{"compound": "[MoF6(H2O)](aq)", "system": "capped trigonal prismatic, singlet", "method": "ωB97M-V/SMD//B3LYP-D4 with no outer waters", "intrinsic atomic orbital charge on Mo [e]": 2.36, "mean intrinsic atomic orbital charge per F ligand [e]": -0.43, "intrinsic atomic orbital charge on the water ligand [e]": 0.23, "intrinsic atomic orbital charge on the most positive H [e]": 0.449}
{"compound": "[MoOF3(HF)(H2O)](aq)", "system": "distorted octahedral, doublet", "method": "ωB97M-V/SMD//B3LYP-D4 with no outer waters", "intrinsic atomic orbital charge on Mo [e]": 1.94, "mean intrinsic atomic orbital charge per F ligand [e]": -0.58, "intrinsic atomic orbital charge on the HF ligand [e]": 0.04, "intrinsic atomic orbital charge on the water ligand [e]": 0.24, "intrinsic atomic orbital charge on the oxo ligand [e]": -0.49, "intrinsic atomic orbital charge on the most positive H [e]": 0.516}
{"compound": "aqueous [MoO2F4]²⁻", "system": "octahedral, singlet", "method": "ωB97M-V/SMD//B3LYP-D4 with no outer waters", "intrinsic atomic orbital charge on Mo [e]": 2.02, "mean intrinsic atomic orbital charge per F ligand [e]": -0.66, "mean intrinsic atomic orbital charge per oxo ligand [e]": -0.68}
{"compound": "[MoO2(C2H4NO2)(C2H5NO2)(OH)](aq)", "system": "distorted octahedral, singlet, ligand bound by 1 amine N and 2 carboxyl O, protonated at amine N; ligand, in any protonation state: glycinate", "method": "ωB97M-V/SMD//B3LYP-D4 with no outer waters", "intrinsic atomic orbital charge on Mo [e]": 1.85, "intrinsic atomic orbital charge on the C2H4NO2 ligand [e]": -0.43, "intrinsic atomic orbital charge on the C2H5NO2 ligand [e]": 0.28, "intrinsic atomic orbital charge on the hydroxide ligand [e]": -0.42, "mean intrinsic atomic orbital charge per oxo ligand [e]": -0.64, "intrinsic atomic orbital charge on the most positive H [e]": 0.396}
{"compound": "[MoOCl2(OH)(H2O)2](aq)", "system": "distorted octahedral, doublet", "method": "ωB97M-V/SMD//B3LYP-D4 with no outer waters", "intrinsic atomic orbital charge on Mo [e]": 1.60, "mean intrinsic atomic orbital charge per Cl ligand [e]": -0.51, "intrinsic atomic orbital charge on the oxo ligand [e]": -0.47, "mean intrinsic atomic orbital charge per water ligand [e]": 0.16, "intrinsic atomic orbital charge on the hydroxide ligand [e]": -0.42, "intrinsic atomic orbital charge on the most positive H [e]": 0.449}
{"compound": "[Mo(NH3)(OH)(H2O)4]²⁺ complex in water", "system": "octahedral, quartet", "method": "ωB97M-V/SMD//B3LYP-D4 with no outer waters", "intrinsic atomic orbital charge on Mo [e]": 1.50, "intrinsic atomic orbital charge on the ammonia ligand [e]": 0.28, "intrinsic atomic orbital charge on the hydroxide ligand [e]": -0.55, "mean intrinsic atomic orbital charge per water ligand [e]": 0.19, "intrinsic atomic orbital charge on the most positive H [e]": 0.447, "spin population on Mo": 2.86}
{"compound": "aqueous [MoOCl(OH)3(H2O)]⁻", "system": "distorted octahedral, doublet", "method": "ωB97M-V/SMD//B3LYP-D4 with no outer waters", "intrinsic atomic orbital charge on Mo [e]": 1.70, "intrinsic atomic orbital charge on the Cl ligand [e]": -0.61, "intrinsic atomic orbital charge on the oxo ligand [e]": -0.61, "mean intrinsic atomic orbital charge per hydroxide ligand [e]": -0.51, "intrinsic atomic orbital charge on the water ligand [e]": 0.06, "intrinsic atomic orbital charge on the most positive H [e]": 0.415}
{"compound": "[MoO(O2)2(H2O)2](aq)", "system": "distorted pentagonal bipyramidal, singlet, ligand bound by 4 O; ligand, in any protonation state: peroxide", "method": "ωB97M-V/SMD//B3LYP-D4 with no outer waters", "intrinsic atomic orbital charge on Mo [e]": 1.83, "mean intrinsic atomic orbital charge per O2 ligand [e]": -0.83, "mean intrinsic atomic orbital charge per water ligand [e]": 0.17, "intrinsic atomic orbital charge on the oxo ligand [e]": -0.51, "intrinsic atomic orbital charge on the most positive H [e]": 0.458}